{"compound": "WRh2Co", "system": "(100) film, about 8 Å thick ({0001} on the underlying hexagonal axes), with Mo for the outermost Co", "method": "DFT-PBEsol", "electron work function [eV]": 5.29}
{"compound": "tetragonal GaZn2AuBa", "space_group": "I4mm, tetragonal", "system": "Ga_i^0, relative to the pure elements, supercell of 25 atoms", "method": "r2SCAN+D4", "ΔE_f [eV]": 1.02}
{"compound": "rhombohedral Ag4LaCa2Ba", "space_group": "R-3m, rhombohedral", "system": "La_Ag^0 (next to 6 Ag, 3 Ba, 4 Ca and 1 La), simulation box of 32 atoms", "method": "r2SCAN+D3(BJ)-ATM", "DOS within ~0.4 eV of E_F [states/eV per atom]": 0.698}
{"compound": "rhombohedral H3OBr", "space_group": "R3m, rhombohedral", "system": "2D sheet, 2 monolayers", "method": "r2SCAN+rVV10", "effective mass of electrons [m0]": 0.47}
{"compound": "monoclinic Nb2Hf4C3N3", "space_group": "P2/m, monoclinic", "method": "MS0", "DOS within ~0.4 eV of E_F [states/eV per atom]": 0.267}
{"compound": "rhombohedral TaCu3S3Te", "space_group": "R3m, rhombohedral", "method": "DFT-HSE06", "calculated maximum gap around the Fermi energy [eV]": 2.507, "calculated electronic gap between occupied and empty levels [eV]": 2.507}
{"compound": "Bi5SbSe3Te6", "system": "Se_Te^0 (site 4 of 6) in a sheet, relative to the pure elements, supercell of 30 atoms", "method": "SevenNet-l3i5 (machine-learned potential)", "ΔE_f [eV]": -0.15}
{"compound": "tetragonal GaMnNi2", "space_group": "I4/mmm, tetragonal", "system": "(100) surface plane, t_film = 3.7 Å", "method": "MS0", "DOS within ~0.2 eV of E_F [states/eV per atom]": 0.593, "near-E_F spin polarization [%]": -8.67, "largest atomic spin magnetic moment [μ_B]": 4.143}
{"compound": "Au3Sn2Bi2", "space_group": "C2/m", "system": "(110) surface, 8.1 Å film", "method": "DFT-r2SCAN", "calculated band gap [eV]": 0.00}
{"compound": "Fe5Pt2Ni", "space_group": "Pbam", "method": "HISS", "DOS within ~0.4 eV of E_F [states/eV per atom]": 0.264, "near-E_F spin polarization [%]": -40.02, "largest atomic spin magnetic moment [μ_B]": 3.343}
{"compound": "monoclinic CdAuKS2", "space_group": "P2/c, monoclinic", "system": "(010) surface plane, t_film = 5.3 Å", "method": "DFT-r2SCAN", "surface energy [J/m2]": 0.55}
{"compound": "orthorhombic VTi5C3", "space_group": "Cmmm, orthorhombic", "system": "Va_V^0, relative to the pure elements, supercell of 36 atoms", "method": "DFT-r2SCAN", "ΔE_f [eV]": 4.78}
{"compound": "orthorhombic Cd5S3Se2", "space_group": "Immm, orthorhombic", "method": "DFT-PBEsol", "DOS within ~0.4 eV of E_F [states/eV per atom]": 0.248}
{"compound": "monoclinic Bi6Sb4SeS", "space_group": "C2/m, monoclinic", "method": "DFT-HSE06", "DOS within ~0.4 eV of E_F [states/eV per atom]": 0.417}
{"compound": "AgCu3In", "space_group": "P-1", "system": "neutral Cu vacancy (site 1 of 4), 30-atom cell", "method": "r2SCAN+SOC", "DOS within ~0.4 eV of E_F [states/eV per atom]": 0.295}
{"compound": "hexagonal Zr4SiC2P", "space_group": "P-6m2, hexagonal", "system": "(11-20) surface plane, t_film = 6.7 Å", "method": "DFT-HSE06", "electron work function [eV]": 3.02}